Simulation summary

Calculations on Immm Li2PdO2(001) on Fd-3m Si(100), fit 2 with r²SCAN+rVV10 yield a minimum interfacial distance of 1.65 Å. Calculations on the SnO(001) (P4/nmm)/InGaAs₂(001) (P4̄m2) [zincblende (100)] interface with r²SCAN+rVV10 with HSE06 band edges yield a VBO (SnO relative to InGaAs₂) of -0.280 eV and a CBO (SnO relative to InGaAs₂) of -0.597 eV. Calculations on the RbLuO₂(101̄1) (R3̄m)/YScO₃(100) (Pnma) interface with r²SCAN+rVV10 with HSE06 band edges yield a VBO (RbLuO₂ relative to YScO₃) of 0.579 eV and a CBO (RbLuO₂ relative to YScO₃) of -0.554 eV. With r²SCAN+rVV10, we obtain for F-43m AlAs(110) on Fdd2 Ag2O3(110) a W_sep of 4.95 J/m^2, a minimum interfacial distance of 1.69 Å and an interfacial dipole of -1.48 eV. Calculations on TiN(100) (Fm3̄m) on CsF(100) (Fm3̄m) with r²SCAN+rVV10 yield a minimum interfacial distance of 2.37 Å and an interfacial dipole of 3.03 eV. With r²SCAN, we obtain for AlGa₆La₂ (Amm2) a D_calc of 5.80 g/cm3, a ΔE vs. competing phases of 238 meV per atom, an atomization energy per atom of 3.54 eV atom⁻¹ and a total DOS at the Fermi energy of 0.66 per eV per atom. With r²SCAN+rVV10 with HSE06 band edges, we obtain for Al(111) on NaCl(001) (rock salt structure) an n-type Schottky barrier of 2.92 eV. With r²SCAN+rVV10, we obtain for NbN(100) (Fm3̄m) on ThO₂(110) (Fm3̄m) (remark: this method failed a lab check: work of separation) a W_sep of 1.21 J/m^2.